According to rev-vdW-DF2, the reaction Al(CH₃CH(CH₂)CH₃)* + H* → Al* + CH₃CH(CH₃)CH₃* on Al-terminated Ni₂Al₃(101̄1) (remark: this method puts whole depositions too far uphill) has a reaction energy for separately adsorbed reactants and products of 0.13 eV.

According to optB88-vdW//rev-vdW-DF2, the reaction Pt(Cp)* → Pt(cyclo[CCHCHCHCH])* + H* on Pt(111) (remark: this method puts whole depositions too far uphill; an adsorbate's ring lies on the surface, and has nearly left its metal) has a reaction energy for separately adsorbed reactants and products of 0.34 eV.

According to HSE06-D3(BJ)//r2SCAN+rVV10, the reaction O-H* + ZrBr4 → O-ZrBr3* + HBr (first ligand exchange) on hydroxylated m-HfO₂(1̄11) (2.3 terminal OH nm⁻², 2.3 bridging OH nm⁻²) (1.31 nm² cell) (remark: not checked against measurements) has a reaction energy from separated reactants to separated products at the most favorable site found of -2.12 eV.

According to r2SCAN+rVV10//rev-vdW-DF2, the reaction ZrCpCl3* → ZrCl3* + (Cp)* on Si-terminated ZrSi2(021) (axes c < a < b) (remark: this method puts whole depositions too far uphill) has a reaction energy for separately adsorbed reactants and products of 0.01 eV.

According to rev-vdW-DF2, the reaction Al(CH3CH(CH2)CH3)(dmap)* → Al(CH3CH(CH2)CH3)* + dmap* on Al-terminated NiAl(100) (dmap: 1-dimethylamino-2-propoxide) (remark: this method puts whole depositions too far uphill) has a reaction energy for separately adsorbed reactants and products of -0.31 eV.

At the RPBE//rev-vdW-DF2 level, the surface reaction cyclo[CH(SiI₂)CHCHCHCH]* → cyclo[CH(SiI)CHCHCHCH]* + I* over the Si-terminated (021) facet of C49-phase TiSi₂ (axes a < c < b) (remark: not checked against measurements) shows a reaction energy for separately adsorbed reactants and products of -1.23 eV.

According to optB88-vdW//rev-vdW-DF2, the reaction hfac* → CHC(CF3)O* + CF3CO* on Rh(100) (hfac: hexafluoroacetylacetonate) (remark: not checked against measurements) has a reaction energy for separately adsorbed reactants and products of -0.46 eV.

At the r2SCAN+rVV10 level, the etch step (*N)SiF3 + HCl(g) → *NH + SiClF3(g) (HCl breaking the last Si-N back bond; once the site has reacted with 2 HF; the site also has a dative bond to *NH2) on β-Si3N4(10-10) with 4.5 NH2 and 4.5 NH per nm² (1.32 nm² cell) (remark: not checked against measurements) shows a ΔE (separated reactants → separated products) of 0.13 eV.

According to RPBE//r2SCAN+rVV10, the reaction SnCl3* + H* → SnCl2* + HCl(g) (elimination from an adsorbed fragment; the group's Cl leaves with the other site's H) at two bonded surface atoms (Ge-SnCl3 and Ge-H) on otherwise H-saturated Ge(110) (1.36 nm² cell) (remark: not checked against measurements) has an E_rxn to the isolated products, best site sampled of 0.55 eV.

At the rev-vdW-DF2 level, the reaction cyclo[CCCH2CH2CCCHCH]* → cyclo[CCCH2CHCCCHCH]* + H* on Ir(100) (remark: not checked against measurements) shows a reaction energy for separately adsorbed reactants and products of -0.08 eV.

According to r2SCAN+rVV10//rev-vdW-DF2, the dissociation of adsorbed HfHNF into adsorbed HfHF and N on Hf/N-terminated HfN(100) (remark: this method puts whole depositions too far uphill) has a reaction energy for separately adsorbed reactants and products of 2.50 eV.

At the RPBE//rev-vdW-DF2 level, the reaction Cu(acac)* → Cu* + acac* on Al/Cu-terminated θ-CuAl2(101) (acac: acetylacetonate) (remark: this method puts whole depositions too far uphill) shows a reaction energy for separately adsorbed reactants and products of -0.24 eV.

At the RPBE//rev-vdW-DF2 level, dissociation of adsorbed cyclo[C(CH₂)CCHCHCH] into adsorbed cyclo[C(CH₂)CCCHCH] and adsorbed H on the Al-terminated D023 ZrAl₃(110) slab (remark: not checked against measurements) shows a reaction energy for separately adsorbed reactants and products of -0.11 eV.

At the rev-vdW-DF2 level, CH₃N* → CH₃* + N* on Al/Cu-terminated η2-CuAl(001) (axes b < c < a) (remark: not checked against measurements) shows a reaction energy for separately adsorbed reactants and products of -0.18 eV.

At the r2SCAN+rVV10//rev-vdW-DF2 level, the reaction Co(acac)3* → Co(acac)2* + acac* on Co/Si-terminated CoSi2(110) (acac: acetylacetonate) (remark: this method puts whole depositions too far uphill) shows a reaction energy for separately adsorbed reactants and products of -2.03 eV.

According to RPBE//rev-vdW-DF2, the reaction SiH3CH3* → CH3* + SiH3* on Si-terminated tetragonal MoSi2(112) precovered with 6.5 Br per nm² (1.24 nm² cell) (remark: not checked against measurements; the surface itself rearranges; the layer rearranges into a higher form than its reference, and a lower one may exist; the layer has a lower arrangement that the search missed) has a reaction energy for separately adsorbed reactants and products of 0.76 eV.

According to r2SCAN+rVV10//rev-vdW-DF2, HCOOH* → HCO* + OH* on CH₂CHCH₂-precovered Mo(110) (2.7 CH₂CHCH₂/nm²) (1.12 nm² cell) (remark: not checked against measurements) has a reaction energy for separately adsorbed reactants and products of -1.62 eV.

At the r2SCAN+rVV10//rev-vdW-DF2 level, the reaction SiH₃CH₃* → SiH₂CH₃* + H* on Si-terminated NiSi₂(111) precovered with 5.2 CH₂CHCH₂ per nm² (1.15 nm² cell) (remark: not checked against measurements; the surface itself rearranges; the layer has a lower arrangement that the search missed; the search may have missed a lower arrangement of the layer) shows a reaction energy for separately adsorbed reactants and products of -0.73 eV.

At the RPBE//r2SCAN+rVV10 level, the etch step (*Si)SiH3 + *Si-H → *Si-*Si + SiH4(g) (SiH4 leaving, with a neighbour's H; once the site has reacted with 2 H2) on Si(110) surface with each topmost Si atom bonded to one H atom (1.25 nm² cell) (remark: not checked against measurements; may include the relief of strain in an etched pit) shows an energy change to the adsorbed products prior to desorption of -0.63 eV.

At the r2SCAN+rVV10//rev-vdW-DF2 level, Ru(C₂H₄)Cl(CO)₃(ads) → RuCl(CO)₃(ads) + C₂H₄(ads) on mixed-terminated (Al/Ru) RuAl(110) (remark: this method puts whole depositions too far uphill; a ligand is bound by another atom than usual; the slab's lower magnetic state isn't used) shows a reaction energy for separately adsorbed reactants and products of -0.35 eV.

At the r2SCAN+rVV10 level, the reaction Si-Si + H2S → Si-SH + H-Si of one molecule with one Si-Si bond in amorphous Si:H at 10 at.% H concentration (cell composition H₁₂Si₁₀₈) (at one 2.41 Å bond picked as typical, with the attacked Si bonded to 4 Si, and the leaving Si to 4 Si at angles of 90°, 107° and 118° to the bond) (remark: this method missed its lab check on reaction energies; a learned potential made the glass; some cells of the glass have a lower form) shows an overall reaction energy from the free gas molecule and guest-free glass to the product (negative if downhill) of -0.32 eV.

According to rev-vdW-DF2//r2SCAN+rVV10, the reaction WCl4* → WCl3* + Cl* (further dissociation; following WCl5 → WCl4* + Cl*; the grafted W is bonded to four Ta of the surface) on bare Ta(110) (1.23 nm² cell) (remark: not checked against measurements; other bonds change too; the starting surface has a lower form) has an energy of the products relative to the reactants of -1.67 eV.

At the rev-vdW-DF2 level, the decomposition of SiH₂C(CH₃)(NCH₃)₂* into SiHC(CH₃)(NCH₃)₂* and H* over Ni/Si-terminated NiSi(010) (lattice constants ordered b < a < c) (remark: not checked against measurements) shows a reaction energy for separately adsorbed reactants and products of -0.03 eV.

At the optB88-vdW//rev-vdW-DF2 level, the dissociation of adsorbed SiHCH₃ to adsorbed CH₃ and SiH on Si-terminated HfSi(210) (lattice constants b < c < a) (remark: not checked against measurements) shows a reaction energy for separately adsorbed reactants and products of 0.85 eV.